First-principles data

We ran MGGAC on spinel MgV2O4 (remark: not the ground state) and found that its net magnetic moment μ is 0.57 Bohr magnetons per atom. When ordered WAl0.5In0.5Se4 in Cm is calculated with optB88-vdW, the power reflection coefficient at 589 nm is 40.04 %, the n(589 nm) is 2.849, the 589 nm extinction coefficient is 2.047, the n(193 nm) is 1.707 and the 193 nm extinction coefficient is 2.048. We ran DFT-r2SCAN on NaCl-type zinc sulfide (-0.8% biaxial strain in the (001) plane) and found that its median optical transition energy E_med is 5.302 eV, its elastic strain energy is 1.128 meV/atom and its direction-averaged in-plane stress σ_ip (positive for tension) is -1.354 GPa. When SnCd3S4 (tin cadmium sulfide) in Pm is calculated with DFT (LDA), the formation energy from the elements is -0.63 eV/atom. We ran MACE-MPA-0+D3(BJ) (machine-learned potential) on InAlO3 (indium aluminum oxide) in R3c and found that its C44 is 91.20 GPa, its isotropic Poisson ratio (VRH) is 0.267, its polycrystalline longitudinal sound velocity is 7.022 km s⁻¹, its polycrystalline transverse sound velocity is 3.959 km s⁻¹ and its elastic Debye temperature θ_D is 602.2 K. We ran r2SCANh on MgB4 (magnesium tetraboride) in Pnma (+3.6% biaxial strain in the (001) plane, other dimensions held) and found that its calculated smallest direct gap is 1.008 eV. We ran DFT-PBEsol on ordered Ba0.5Ca0.5MoO4 in I-4 and found that its n(193 nm) is 2.219, its 193 nm extinction coefficient is 0.833, its n_∞ (orientational average) is 1.966 and its optical anisotropy Δn (n_e − n_o) is 0.000. We ran DFT-r2SCAN on B4NP2Sb in Pmm2 and found that its mass per unit volume is 4.320 g/cm^3, its average nearest-neighbor distance ⟨d_NN⟩ is 1.916 Å, its lattice constant a is 3.188 Å, its unit-cell edge length b is 3.200 Å, its unit cell dimension c is 9.078 Å and its mean distance between the B site and its first-shell neighbors is 1.938 Å. We ran DFT-PBEsol on Pt2Pd3Cu intermetallic in P4/mmm and found that its lowest optical phonon frequency at Γ (imaginary shown as negative) is 64.28 cm^-1. We ran DFT-HSE06 on ordered Hf0.5Ti0.5PdGe2 in P4mm and found that its lowest optical phonon frequency at Γ (imaginary shown as negative) is 83.19 cm^-1. When B27 titanium monosilicide (+1.2% shear strain between [001] and [100]) is calculated with SCAN, the density of states N(E) averaged over approximately E_F ± 0.2 eV is 0.278 states/eV per atom. When Cs2PbBr4 (cesium lead bromide) in C2/m is calculated with DFT-HSE06, the calculated band-gap energy is 3.73 eV. When SrCuGe in P63/mmc is calculated with PET-OMAD-S (machine-learned potential), the C44 is 27.52 GPa, the isotropic Poisson ratio (VRH) is 0.303, the polycrystalline longitudinal sound velocity is 4.031 km s⁻¹, the polycrystalline transverse sound velocity is 2.143 km s⁻¹ and the elastic Debye temperature θ_D is 252.0 K. When CsMg2I5 (cesium magnesium iodide) in C2 is calculated with GAM, the V/N is 49.2 Å3/atom. When Sc8Fe3RuPd4 intermetallic in I4/mmm (at 12 GPa) is calculated with DFT-r2SCAN, the V/N is 15.3 Å3/atom. We ran PET-MAD-S 1.6 (machine-learned potential) on MgBeCd4S6 (magnesium beryllium cadmium sulfide) in Cm and found that its lowest optical phonon frequency at Γ (imaginary shown as negative) is 49.34 cm^-1. In the lab, unstrained MnO (NaCl type, rhombohedrally distorted, R-3m) shows an ordered moment of 4.7 μB (for Mn). When MnO (manganese(II) oxide) in R-3m (-3.6% biaxial strain in the (0001) plane) is calculated with DFT-r2SCAN, the highest zone-center phonon frequency of the computed cell is 506.2 cm^-1, the maximum atom-resolved spin moment is 4.426 Bohr magnetons, the elastic strain energy is 27.24 meV/atom and the direction-averaged in-plane stress σ_ip (positive for tension) is -11.63 GPa. We ran DFT-HSE06 on W2N (ditungsten nitride) in P4_2/mnm (on the lattice of Ti2N) and found that its density of states N(E) averaged over approximately E_F ± 0.2 eV is 0.379 states/eV per atom. When Ti4InGaC2 in R-3m is calculated with PET-MAD-S 1.6 (machine-learned potential), the C44 is 89.10 GPa, the isotropic Poisson ratio (VRH) is 0.210, the polycrystalline longitudinal sound velocity is 6.709 km s⁻¹, the polycrystalline transverse sound velocity is 4.063 km s⁻¹ and the elastic Debye temperature θ_D is 550.8 K. When In2AlS4 (indium aluminum sulfide) in I-4 is calculated with DFT-PBEsol, the density of states N(E) averaged over approximately E_F ± 0.2 eV is 0.335 states/eV per atom. When Rh2AgGe (rhodium silver germanide) in Fm-3m is calculated with BLYP, the density of states N(E) averaged over approximately E_F ± 0.4 eV is 0.597 states/eV per atom. We ran DFT-r2SCAN on ordered In0.8Al0.2P0.8Sb0.2 in Imm2 and found that its V/N is 26.2 Å3/atom. When MgSnP2O8 in C2/m (+1% biaxial strain in the (010) plane, other dimensions held) is calculated with DFT-r2SCAN, the elastic strain energy is 0.797 meV/atom and the direction-averaged in-plane stress σ_ip (positive for tension) is 1.724 GPa. When Ag12In3Sn intermetallic in P4/mmm is calculated with DFT-PBEsol (remark: without LO-TO splitting), the highest-frequency Γ mode without LO–TO splitting is 156 cm^-1.